DFT results

- α-Al2O3 in R-3c, Mg on Al's site next to Zr on Al's site, charge +1, spin 1/2, about C1 symmetry, nucleus: Al with 6 O at 1.85 to 1.96 Å, 1.94 Å from the atom with the most spin: HSE (remark: the isotropic part lacks core polarization) a_iso(²⁷Al) -13.3 MHz, ²⁷Al dipolar hyperfine coupling b (A_∥ = a_iso + 2b) 0.84 MHz
- wurtzite AlN, missing N atom complexed with substitutional Si on the Al site, charge -1, spin 1/2, about Cs symmetry, nucleus: Al with 3 N at 1.93 to 1.95 Å, 2.71 Å from the atom with the most spin, mean of 2 alike: HSE (remark: the isotropic part lacks core polarization) a_iso(²⁷Al) 314 MHz, ²⁷Al dipolar hyperfine coupling b (A_∥ = a_iso + 2b) 18.8 MHz